Simulation summary

At the r2SCAN level, trigonal CrAu₂O₂ [P3̄m1, #164] ((0001) in-plane biaxial strain of +1%) shows a minimum optical phonon frequency ω_min at the Γ point (imaginary modes negative) of 18.81 1/cm.